Within ωB97X-D3(BJ), the reactant complex of the gas-phase abstraction Pt(acac)2 + O → Pt(CH3C(O)CHC(CH2)O)(acac) + OH (triplet; acac: acetylacetonate) is found to have a C–H distance (bond broken in the reaction) of 1.10 Å, a MBO(C–H) for the bond broken during the reaction of 0.95, an oxygen–hydrogen distance for the bond that the reaction forms of 3.07 Å and an O-H Mayer bond order (bond formed by the reaction) of 0.00.

the reactant complex of the gas-phase abstraction Ir(EtCp)(CO)2 + H → Ir(cyclo[C(CHCH3)CHCHCHCH])(CO)2 + H2 (doublet) was studied in ωB97X-D3(BJ), where its C–H distance (bond broken in the reaction) equals 1.10 Å, its MBO(C–H) for the bond broken during the reaction equals 0.94, its internuclear distance R(H–H) of the bond created by the reaction equals 4.15 Å and its H–H Mayer bond order (bond formed in the reaction) equals 0.00.

Within ωB97X-D3(BJ), the reactant complex of the gas-phase abstraction In(CH3)3 + F → In(CH2)(CH3)2 + HF (doublet) is found to have a C–H distance (bond broken in the reaction) of 1.09 Å, a MBO(C–H) for the bond broken during the reaction of 0.95, a fluorine–hydrogen distance for the bond that the reaction forms of 2.60 Å and a F-H Mayer bond order (bond formed by the reaction) of 0.00.

the gas-phase abstraction Mo((CH3)3CN)2(N(CH3)2)2 + CH3 → Mo(CH3C(CH2)(CH3)N)((CH3)3CN)(N(CH3)2)2 + CH4 was studied in ωB97X-D3(BJ), where its length of the newly formed C–H bond in the second product equals 1.10 Å, its second-product Mayer bond order for the newly created C–H bond equals 1.00 and its Hirshfeld charge at the C center of the second product equals -0.17 e.

Within ωB97X-D3(BJ), the transition state of the gas-phase oxidative addition Ru(cod)(CO)2 + CH4 → RuH(CH3)(cod)(CO)2 (singlet path; cod: 1,5-cyclooctadiene) is found to have a length of the breaking C–H bond of 1.53 Å, a C-H Mayer bond order (breaking bond) of 0.34, a length of the forming Ru–C bond of 2.25 Å, a Mayer bond order of the incipient Ru···C bond of 0.64, a length of the forming Ru–H bond of 1.62 Å and a Mayer bond order of the incipient Ru···H bond of 0.57.

the transition state of the gas-phase abstraction Rh(MeCp)(chd) + Cl → Rh(cyclo[CH2CHCHCHCHCH])(MeCp) + HCl (doublet path; chd: 1,3-cyclohexadiene) was studied in ωB97X-D3(BJ), where its length of the breaking C–H bond equals 1.31 Å, its C-H Mayer bond order (breaking bond) equals 0.50, its length of the forming Cl–H bond equals 1.65 Å and its Mayer bond order of the incipient Cl···H bond equals 0.44.

Within ωB97X-D3(BJ), the transition state of the gas-phase abstraction Al(N(CH3)2)3 + CH3 → Al(CH3NCH2)(N(CH3)2)2 + CH4 (on the S = 1/2 spin surface) is found to have a length of the breaking C–H bond of 1.27 Å, a C-H Mayer bond order (breaking bond) of 0.61, a length of the forming C–H bond of 1.47 Å and a Mayer bond order of the incipient C···H bond of 0.43.

the reactant complex of the gas-phase abstraction Rh(EtCp)(CO)2 + F → Rh(cyclo[C(CHCH3)CHCHCHCH])(CO)2 + HF (doublet) was studied in ωB97X-D3(BJ), where its C–H distance (bond broken in the reaction) equals 1.10 Å, its MBO(C–H) for the bond broken during the reaction equals 0.92, its fluorine–hydrogen distance for the bond that the reaction forms equals 2.62 Å and its F-H Mayer bond order (bond formed by the reaction) equals 0.00.

the reactant complex of the gas-phase abstraction Pt(CH3)2(CO)2 + NH2 → Pt(CH2)(CH3)(CO)2 + NH3 (doublet) was studied in ωB97X-D3(BJ), where its C–H distance (bond broken in the reaction) equals 1.10 Å, its MBO(C–H) for the bond broken during the reaction equals 0.95, its nitrogen–hydrogen distance for the bond that the reaction forms equals 2.70 Å and its N-H Mayer bond order (bond formed by the reaction) equals 0.00.

the gas-phase abstraction Co(acac)2 + O → Co(CH3C(O)CHC(CH2)O)(acac) + OH (acac: acetylacetonate) was studied in ωB97X-D3(BJ), where its R_C–H (reacting bond in reactant 1) equals 1.10 Å, its Mayer bond order in reactant 1 of the C–H bond involved in the reaction equals 0.95, its Hirshfeld charge of Co in the first reactant equals 0.43 e and its Hirshfeld charge q(C) at the first reactant's reaction site equals -0.12 e.

Within ωB97X-D3(BJ), the gas-phase abstraction Rh(EtCp)(cod) + CH3 → Rh(cyclo[C(CHCH3)CHCHCHCH])(cod) + CH4 (cod: 1,5-cyclooctadiene) is found to have a length of the newly formed C–H bond in the second product of 1.10 Å, a second-product Mayer bond order for the newly created C–H bond of 1.00 and a Hirshfeld charge at the C center of the second product of -0.17 e.